Simulation summary

Si0.75Ge0.25(001)-(2×1) with H background coverage around the reaction site, fully strained to Si (−1.0%), reaction Cl* + H* → HCl(g) (recombinative desorption) at the two atoms of one dimer (Ge-Cl and Ge-H), 2.36 nm² cell
functional: r²SCAN+rVV10
remark: this method missed its lab check on barriers; one random arrangement of the alloy
activation energy Ea: 1.87 eV
reverse activation energy from the adsorbed products: 0.00 eV
overall barrier height, largest energy difference between any state and a later, higher one, counting desorption: 2.17 eV

H-covered Ge(111), reaction BCl3(g) + H* → BCl2* + HCl(g) (exchange with a surface group; the two bonds swap partners) at a surface Ge atom, 1.25 nm² cell
functional: r²SCAN+rVV10
remark: not checked against measurements
activation barrier relative to the adsorbed state: 1.33 eV
transition state energy with respect to the isolated reactants: 1.13 eV
reverse activation energy from the adsorbed products: 0.74 eV
overall barrier height, largest energy difference between any state and a later, higher one, counting desorption: 1.33 eV

β-Si3N4(0001) with 6.0 NH2 and 6.0 NH per nm², reaction N-BCl2* + NH3 → N-BCl(NH2)* + HCl (co-reactant's ligand exchange; following N-H* + BCl3 → N-BCl2* + HCl; the grafted B is bonded to one NH of the surface), 1.50 nm² cell
functional: HSE06-D3(BJ)//r²SCAN+rVV10
remark: r2SCAN+rVV10 missed its lab check on barriers
activation barrier relative to the adsorbed state: 0.39 eV
transition state energy with respect to the isolated reactants: -0.51 eV
reverse activation energy from the adsorbed products: 0.73 eV
overall barrier height, largest energy difference between any state and a later, higher one, counting desorption: 1.22 eV

dimer-reconstructed Si(100)-(2×1) surface with each dimer atom capped by one H, etch step (*Si)2(*SiH)SiH + Br2(g) → (*Si)2(*SiH)SiBr + HBr(g) (Br2 replacing H), 1.18 nm² cell
functional: RPBE//r²SCAN+rVV10
remark: r2SCAN+rVV10 missed its lab check on barriers; a lower path may exist; a spin crossing wasn't calculated; a structure isn't fully relaxed; its electronic state is in doubt; other bonds change too; the saddle covers only part of the step
energy barrier referenced to an intermediate: 1.41 eV
TS energy relative to separated reactants: 1.26 eV
reverse activation energy from the adsorbed products: 2.87 eV

amorphous HfO2 with 6.7 OH per 100 Å² of surface, reaction O-H* + Hf(MeCp)2Me2 → O-Hf(MeCp)2Me* + CH4 (Hf(MeCp)2Me2 = dimethylbis(methylcyclopentadienyl)hafnium), 1.19 nm² cell
functional: ωB97M-V//r²SCAN+rVV10
remark: r2SCAN+rVV10 missed its lab check on barriers; a higher saddle may lie on the way; an approximate top, which may be no true saddle; crowded by its periodic images; one patch of a glass that a learned potential made
activation energy from the adsorbed state: 1.12 eV

amorphous SiO2 with 4.1 OH per 100 Å² of surface, reaction C11H19O2* + H2O → Hthd + OH* at a full inhibitor layer of 2,2,6,6-tetramethyl-3,5-heptanedione (enol) (bound by Hthd + OH* → C11H19O2* + H2O; 1.4 per nm²), 1.45 nm² cell
functional: optB88-vdW//r²SCAN+rVV10
remark: r2SCAN+rVV10 missed its lab check on layers' densities and losses; one patch of a glass that a learned potential made; the reference surface relaxed to a lower form; the slab has a lower form
activation energy from the adsorbed state: 1.21 eV
TS energy relative to separated reactants: 0.75 eV
reaction energy from the separated reactants to the adsorbed products: -0.29 eV
energy of the separated products relative to the separated reactants: 0.72 eV
product desorption energy: 1.01 eV

otherwise clean Si(001)-2×1 in which the first atom's dimer partner is one Ga atom, reaction Cl* + H* → HCl(g) (recombinative desorption) at neighbouring atoms of two dimers in one row (Si-Cl and Si-H), 2.36 nm² cell
functional: HSE06-D3(BJ)//r²SCAN+rVV10
remark: r2SCAN+rVV10 missed its lab check on barriers
activation energy Ea: 2.72 eV
reverse activation energy from the adsorbed products: 0.34 eV
overall barrier height, largest energy difference between any state and a later, higher one, counting desorption: 2.83 eV

amorphous SiOCN (hydrogen content 11 at.%, cell composition Si40O40N18C10H14), reaction Si-O + NH3 → Si-NH2 + H-O of one molecule with one Si-O bond, at the bond with the lowest transition state found
functional: r²SCAN+rVV10
remark: barely checked against measurements; the glass is a bond-switching model; probably about 0.2 eV too low, to judge by coupled cluster on molecules
activation energy Ea from the lowest-energy pre-reaction state at the bond: 0.91 eV

otherwise H-covered Si(001)-2×1, with one Sn atom just under the site, reaction Cl* + H* → HCl(g) (recombinative desorption) at neighbouring atoms of two dimers in one row (Si-Cl and Si-H), 2.36 nm² cell
functional: r²SCAN+rVV10
remark: this method missed its lab check on barriers; a lower path may exist
activation energy Ea: 2.98 eV
reverse activation energy from the adsorbed products: 0.09 eV
overall barrier height, largest energy difference between any state and a later, higher one, counting desorption: 3.14 eV

clean (111) facet of Pt, reaction MoCl5 → MoCl4* + Cl* at a full inhibitor layer of (dimethylamino)trimethylsilane (bound by SiMe3(NMe2) → SiC5H14N* + ½ H2; 1.8 per nm²), less one molecule per cell,, 1.67 nm² cell
functional: optB88-vdW//r²SCAN+rVV10
remark: not checked against measurements; an unconfirmed saddle; its electronic state is in doubt
activation energy from the adsorbed state: 0.11 eV

pristine (100) surface of TiN, reaction RuCp2 → Ru(C5H5)* + C5H5* (RuCp2 = bis(cyclopentadienyl)ruthenium), 1.16 nm² cell
functional: r²SCAN+rVV10
remark: this method missed its lab check on barriers; a structure isn't fully relaxed
activation energy from the adsorbed state: 2.25 eV
TS energy relative to separated reactants: 1.48 eV

Si monolayer on Ge(001)-(2×1), bare except at the reaction site, reaction Cl* + H* → HCl(g) (recombinative desorption) at the two atoms of one dimer (Si-Cl and Si-H), 2.56 nm² cell
functional: HSE06-D3(BJ)//r²SCAN+rVV10
remark: r2SCAN+rVV10 missed its lab check on barriers; no saddle was found
activation energy Ea: 2.85 eV

(0001)-oriented 4H-SiC in which every outermost silicon atom carries one hydrogen atom, etch step (*C)3SiH + F(g) → (*C)3Si• + HF(g) (F• taking H), 0.98 nm² cell
functional: r²SCAN+rVV10
remark: this method missed its lab check on barriers; a lower path may exist; no saddle was found; on the hexagonally stacked one of this polytype's two terraces; semilocal DFT tends to lower or remove radicals' barriers
activation energy Ea referenced to the path's starting point: 0.00 eV
overall activation barrier including desorption (largest uphill energy difference from any state to a later one): 0.21 eV

amorphous MoO3 with 4.1 OH/nm² (model of the native oxide on Mo), reaction O-H* + butanal → O-(butanal·H)*, 1.46 nm² cell
functional: HSE06-D3(BJ)//r²SCAN+rVV10
remark: r2SCAN+rVV10 missed its lab check on barriers; from a constrained structure, not a true saddle; one patch of a glass that a learned potential made
activation energy from the adsorbed state: 0.64 eV
TS energy relative to separated reactants: -0.29 eV

bare Mo(110), reaction HfCp(OMe)3 → C8H13HfO3* + H* (by C-H scission; HfCp(OMe)3 = (cyclopentadienyl)trimethoxohafnium), 1.12 nm² cell
functional: optB88-vdW//r²SCAN+rVV10
remark: r2SCAN+rVV10 missed its lab check on barriers
activation energy from the adsorbed state: 0.70 eV
TS energy relative to separated reactants: -2.30 eV

bare C54 TiSi2(001) surface, reaction C4H7O* → C3H7* + CO* at a full inhibitor layer of butanal (bound by butanal → C4H7O* + H*; 3.8 per nm²), 1.57 nm² cell
functional: rev-vdW-DF2//r²SCAN+rVV10
remark: r2SCAN+rVV10 missed its lab check on layers' densities and losses; the slab has a lower form
reaction barrier: 1.47 eV

a-Ta2O5 (4.7 OH/nm²) bearing O-MoO2Cl* from O-H* + MoO2Cl2 → O-MoO2Cl* + HCl, reaction MoO2Cl* + H2 → MoHOCl(OH)*, 1.27 nm² cell
functional: rev-vdW-DF2//r²SCAN+rVV10
remark: not checked against measurements; one patch of a glass that a learned potential made; the adsorbed and transition states count from slightly different forms of the surface; the precursor's own reaction is doubtful; the reference surface relaxed to a lower form; the slab has a lower form
activation energy from the adsorbed state: 1.56 eV

unpassivated clean InAs(110) surface, reaction Si (adatom) + In (top layer) → Si (top layer) + In (adatom) (an adatom's exchange into the top layer), 1.57 nm² cell
functional: RPBE//r²SCAN+rVV10
remark: not checked against measurements
activation energy Ea: 0.21 eV
activation energy for the back reaction: 1.60 eV

bare amorphous InGaZnO4, etch step *In + *OH + HF(g) → *In-F + H2O(g) (HF turning OH into H2O, with its F going to In; once the site has reacted with 1 HF), 1.16 nm² cell
functional: r²SCAN+rVV10
remark: not checked against measurements; one patch of a glass that a learned potential made
activation barrier relative to the adsorbed state: 0.24 eV
TS energy relative to separated reactants: -0.26 eV
reverse activation energy from the adsorbed products: 0.15 eV
maximum energy climb along the path through desorption, from any state to a later one: 0.45 eV

bare GaAs film surface, (110) orientation, reaction HfCl4 → HfCl3* + Cl* (dissociative adsorption), 1.35 nm² cell
functional: r²SCAN+rVV10
remark: this method missed its lab check on barriers
activation barrier relative to the adsorbed state: 0.47 eV
transition state energy with respect to the isolated reactants: -0.70 eV
activation energy of the reverse reaction starting from an intermediate: 0.33 eV
overall reaction barrier, maximum energy rise from any state to a subsequent state: 0.47 eV

(100) surface of HfF4, ligand transfer F* + Hacac → acac* + HF, which hands acac to a top Hf atom (originally bonded to 6 F), 1.52 nm² cell
functional: ωB97M-V//r²SCAN+rVV10
remark: r2SCAN+rVV10 missed its lab check on barriers
activation barrier relative to the adsorbed state: 0.68 eV
TS energy relative to separated reactants: -1.49 eV
reverse activation energy from the adsorbed products: 0.27 eV
maximum energy climb along the path through desorption, from any state to a later one: 0.90 eV

clean (110) facet of W, reaction ZrCp(NMe2)3 → C11H22N3Zr* + H* (by C-H scission; ZrCp(NMe2)3 = (cyclopentadienyl)tris(dimethylamido)zirconium), 1.13 nm² cell
functional: optB88-vdW//r²SCAN+rVV10
remark: r2SCAN+rVV10 missed its lab check on barriers; crowded by its periodic images; the adsorbed molecule has a nearly broken bond
activation energy from the adsorbed state: 0.58 eV

clean (111) facet of Cu, reaction iPrOH → OiPr* + H* (by O-H scission; iPrOH = isopropanol), 0.88 nm² cell
functional: r²SCAN+rVV10
remark: this method missed its lab check on barriers
activation energy from the adsorbed state: 1.05 eV
TS energy relative to separated reactants: 0.34 eV

TiO2 (amorphous), reaction Ti-O + HF → Ti-F + H-O of one molecule with one Ti-O bond, at the bond with the lowest transition state found
functional: rev-vdW-DF2 on r²SCAN+rVV10 geometries
remark: barely checked against measurements; a learned potential made the glass; probably about 0.2 eV too low, to judge by coupled cluster on molecules; the search is unsure in glasses with a metal; the molecule may have easier ways to react; the attacked bond doesn't fully break; includes the molecule's move from another atom, where it may react more easily
activation energy Ea from the lowest-energy pre-reaction state at the bond: 0.13 eV